With r²SCAN+rVV10, we obtain for YAl₃Cl₁₂(2-1-12) (P3₁12) (remark: perhaps lowered by a distortion) an E_surf of 0.17 J/m2.
With r²SCAN+rVV10, we obtain for Cu₂ZnSiTeSe₃(100) (P1) an E_surf of 0.56 J/m2.
With DFT-r2SCAN, we obtain for mercury(II) tellurite(011) (P-1) an E_surf of 0.23 J/m2.
Calculations on Hf₃Zr₉O₄(11-20) (R32) with DFT-r2SCAN yield an E_surf of 1.95 J/m2.
Calculations on the (111) surface of Ti3P (P42/n) with DFT-r2SCAN yield an E_surf of 2.15 J/m2.
With r²SCAN+rVV10, we obtain for zirconium dioxide(210) (Pca2₁) an E_surf of 1.69 J/m2. Experiment gives ZrO2 (monoclinic, P21/c) a mean surface energy of 1.9 J/m² (surface enthalpy, derived from experimental data).
With DFT-r2SCAN, we obtain for BaCd₄Ge₂(061) (Cmmm) (remark: perhaps lowered by a distortion) an E_surf of 0.59 J/m2.
With DFT-r2SCAN, we obtain for the (100) surface of Ca3MgO (Pm-3m) an E_surf of 0.60 J/m2.
Calculations on In₄As₃Se(213) (I-42m) with r²SCAN+rVV10 yield an E_surf of 0.50 J/m2.
With DFT-r2SCAN, we obtain for Sr₄CaSi₃(103) (I4/mcm) an E_surf of 0.78 J/m2.
Calculations on HfCuSi(101) (Pnma) with DFT-r2SCAN yield an E_surf of 2.10 J/m2.
With DFT-r2SCAN, we obtain for BaPd₂Sb₂(103) (P4/nmm) an E_surf of 0.65 J/m2.
With DFT-r2SCAN, we obtain for LuInO₃(01-12) (R-3) an E_surf of 1.30 J/m2.
With DFT-r2SCAN, we obtain for Ho₂MgTiO₆(11-3) (P2₁/c) an E_surf of 1.48 J/m2.
Calculations on Sc₄BS₃(201) (Cmmm) with DFT-r2SCAN yield an E_surf of 0.83 J/m2.
Calculations on Mg₄AgZn(112) (I422) with DFT-r2SCAN yield an E_surf of 0.94 J/m2.
Calculations on HfRhSn(10-10) (P-62c) with DFT-r2SCAN yield an E_surf of 1.61 J/m2.
Calculations on Ag₂TeI₄(112) (I4/m) with r²SCAN+rVV10 yield an E_surf of 0.23 J/m2.
Calculations on ScAlCO(10-10) (P6₃mc) with DFT-r2SCAN (remark: may be polar) yield an E_surf of 2.95 J/m2.
With DFT-r2SCAN, we obtain for the (12-32) surface of Zr2RhAl3 (R-3m) an E_surf of 2.00 J/m2.
Calculations on B2 titanium aluminide(310) with DFT-r2SCAN yield an E_surf of 1.78 J/m2.
With DFT-r2SCAN, we obtain for the (011) surface of V5InC2 (Immm) an E_surf of 2.11 J/m2.
With DFT-r2SCAN, we obtain for VMo₄Si₃(211) (I4/mcm) an E_surf of 2.54 J/m2.
With r²SCAN+rVV10, we obtain for pseudocubic cadmium indium selenide(101) an E_surf of 0.59 J/m2.